DFT results

Crystal	Space group	System	Method	Remark	Result
beta-silicon nitride	-	C<sub>N</sub>–O<sub>i</sub> pair, charge state -1, at the N site coordinated by 3 Si at 1.73–1.74 Å	DFT-r2SCAN	such values missed their lab check	initial-state N 1s BE shift vs. the perfect crystal (avg. of 2 atoms, 2.5 Å from defect center) -1.07 eV; initial-state N 1s BE shift vs. the perfect crystal (avg. of 2 atoms, 2.8 Å from defect center) -0.52 eV; initial-state N 1s BE shift vs. pristine bulk (one atom at 3.2 Å from the defect center, lower-valued of 2 distinct environments there) -0.77 eV; nitrogen 1s initial-state chemical shift in binding energy, referenced to the perfect lattice and averaged over the 2 atoms in the higher-valued of 2 distinct sets lying 3.2 Å from the centre of the defect -0.47 eV; initial-state N 1s BE shift vs. the perfect crystal (avg. of 2 atoms, 3.5 Å from defect center) -0.46 eV; initial-state ΔBE(N 1s) vs. defect-free crystal (single atom at r = 3.6 Å from defect center) -0.26 eV
wurtzite gallium nitride	-	F<sub>N</sub>–H<sub>i</sub> pair, in the q = +1 charge state	DFT-r2SCAN	such values missed their lab check	initial-state N 1s BE shift vs. the perfect crystal (avg. of 2 atoms, 3.0 Å from defect center) 0.37 eV; mean N 1s BE shift vs. defect-free bulk in the initial-state approximation (2 atoms 3.1 Å from the defect centre, lower-valued of 2 groups at this distance) 0.32 eV; initial-state N 1s core-level binding energy shift relative to the pristine crystal for an atom 3.1 Å from the defect center (higher value of 2 inequivalent site types at that distance) 0.57 eV; initial-state N 1s BE shift vs. pristine bulk (one atom at 3.2 Å from the defect center, lower-valued of 2 distinct environments there) 0.51 eV; nitrogen 1s initial-state chemical shift in binding energy, referenced to the perfect lattice and averaged over the 2 atoms in the higher-valued of 2 distinct sets lying 3.2 Å from the centre of the defect 0.65 eV; initial-state ΔBE(N 1s) vs. defect-free crystal (single atom at r = 3.3 Å from defect center) 0.57 eV
wurtzite aluminum nitride	P6<sub>3</sub>mc	Si<sub>N</sub> center, in the q = -1 charge state	DFT-r2SCAN	such values missed their lab check	mean N 1s BE shift vs. defect-free bulk in the initial-state approximation (3 atoms 3.2 Å from the defect centre, lower-valued of 2 groups at this distance) -0.65 eV; nitrogen 1s initial-state chemical shift in binding energy, referenced to the perfect lattice and averaged over the 7 atoms in the higher-valued of 2 distinct sets lying 3.2 Å from the centre of the defect -0.59 eV